- La2Pd4CuGe3 (P-4m2, no. 115): r2SCAN meta-GGA intraband plasma frequency 4.21 eV, square root of the mean-square Fermi velocity 4.97 ×10⁵ m/s, figure of merit ρ0λ 14.9 ×10⁻¹⁶ Ω m², minimum unscreened plasma frequency 3.46 eV, max. plasma freq. 4.53 eV, ρ × λ (best axis) 13.0 ×10⁻¹⁶ Ω m²
- delta-ammonium bromide: r2SCAN+rVV10 bulk modulus 24 GPa [measured: NH4Br (cubic, Pm-3m): bulk modulus 17.3 GPa (single crystal, 298 K)]
- Pd15Zn4Sb (P4/mmm): r2SCAN meta-GGA ρλ figure of merit along the worst transport axis 16.8 ×10⁻¹⁶ Ω m²
- double perovskite Sr2SmBiO6: r2SCAN meta-GGA electron effective mass me* at 11° from the (001) normal 0.53 m_e, electron effective mass me* along the b direction 0.55 m_e, electron effective mass me* at 11° from a 0.67 m_e
- RaCe2Te3 (P-3m1, no. 164): r2SCAN+rVV10 Ce–Te nearest-neighbor distance 3.21 Å, Ra–Te nearest-neighbor distance 3.53 Å
- ZrV3C (Pnma, no. 62): r2SCAN meta-GGA electron occupation of the 4d subshell per zirconium atom 3.1, occupied Zr 4d band center relative to the Fermi level -1.64 eV, electron occupation of the 3d subshell per vanadium atom 3.9, occupied V 3d band center relative to the Fermi level -1.52 eV, electron occupation of the 2p subshell per carbon atom 3.4, occupied C 2p band center relative to the Fermi level -3.91 eV
- Cs6Po2Se (Immm, no. 71): r2SCAN+rVV10 Cs–Se nearest-neighbor distance 3.64 Å, Cs–Po nearest-neighbor distance 3.87 Å
- BaNiC2 (Amm2, no. 38): r2SCAN shifted to the HSE06 gap a-axis refractive index at 589 nm 3.43, refractive index for 589 nm light polarised parallel to the b-axis 4.16, index of refraction for c-polarized light (589 nm) 4.69
- K2B12F12·4H2O (P-1, no. 2): r2SCAN+SOC magnitude of the valence-band spin splitting 0.00 meV, valence-band spin-splitting strength αv 0.00 eV Å, SOC-induced conduction-band spin splitting 0.00 meV, CB spin-splitting coefficient α 0.00 eV Å
- Gd6FeCl10 (P-1, no. 2): r2SCAN+rVV10 average QTAIM charge of Gd 1.64 e, average QTAIM charge of Fe -2.13 e, average QTAIM charge of Cl -0.77 e
- LaAl5 (P6/mmm, no. 191): r2SCAN meta-GGA mean La Bader volume 23.9 Å3, mean Al Bader volume 19.2 Å3
- zinc cadmium thiocyanate (I-4, no. 82): HSE06 hybrid DFT theoretical minimum direct band gap 4.83 eV, theoretical electronic band gap Eg with SOC included 4.68 eV